Calculated properties

At the optB88-vdW level, Bi2PbMg (P4/mmm) shows an atomic volume of 30.4 Å3/atom.
At the r²SCAN level, PbRhSc3Y3Si (P-6) ((0001) plane strained biaxially by -3.6%) shows a perpendicular strain ε_⊥ along the (0001) normal of 4.344 %.
According to GGA-PBEsol, NiPtPdMn (Pmmm) has a D_calc of 13.02 g/cm3, a ⟨d_NN⟩ of 2.634 Å, a unit-cell parameter a of 3.653 Å, a unit-cell edge length b of 3.795 Å, a lattice parameter c of 3.818 Å and a mean distance d_avg of the 12 nearest atoms from the Pd site of 2.656 Å.
At the SCAN+rVV10 level, Mo2NbSe4Te2 (P-6m2) shows a D(E) averaged from about 0.2 eV below to about 0.2 eV above E_F of 0.232 states/eV per atom, a degree of spin polarisation around E_F of -3.62 % and a max. atomic spin moment m_s of 0.378 Bohr magnetons.
At the SevenNet-0+D3(BJ) (machine-learned potential) level, C5H8N4O4 (Cc) (pressure: 6 GPa) (remark: doubtful: it relaxed to a cell whose proportions differ from the given one's by over 8%; without LO-TO splitting) shows a top zone-centre optical mode of 3414 cm⁻¹.
At the r2SCAN+rVV10 level, Ti2Se3 (R-3m) (+1% uniaxial strain parallel to [11-20]) shows a D(E) averaged from about 0.2 eV below to about 0.2 eV above E_F of 0.770 states/eV per atom, an E_strain of 0.579 meV atom⁻¹ and a σ (uniaxial, tension positive) of 1.082 GPa.
At the PBEsol+DMFT level, BaSrTiRuO6 (F-43m) (+1.5% uniaxial strain along [111]) shows a maximum PM-phase persistent d-shell moment of 1.571 Bohr magnetons and a max. instantaneous d moment of 2.001 Bohr magnetons.
At the HSE level, BiZn2Cs2P (P-6m2) shows a computed E_g of 0.00 eV.
At the PET-OMAD-S (machine-learned potential) level, CdRh6Ir (P4/mmm) shows an atomic volume of 14.1 Å3/atom.
According to r²SCAN, Pb5STe4 (R-3m) has an atomic volume of 33.1 Å3/atom.
At the r²SCAN level, NiCuCo10 (Cm) shows a net magnetic moment μ of 1.51 Bohr magnetons per atom.
According to r²SCAN, Sr2RuS4 (I4/mmm) has a D(E) averaged from about 0.2 eV below to about 0.2 eV above E_F of 0.644 states/eV per atom.
At the HSE level, Al4CoTi2 (Cm) shows a D(E) averaged from about 0.2 eV below to about 0.2 eV above E_F of 0.435 states/eV per atom.
At the GGA-PBEsol level, TaBiBa2O6 (R-3) (pressure: 12 GPa) shows a volume change of -7.338 %.
According to rMS-RPBEl, Al3Cd2 (P-3m1) has an atomic volume of 21.4 Å3/atom.
According to r²SCAN, simple hexagonal Si (P6/mmm starting geometry) has a D(E) averaged from about 0.4 eV below to about 0.4 eV above E_F of 0.350 states/eV per atom.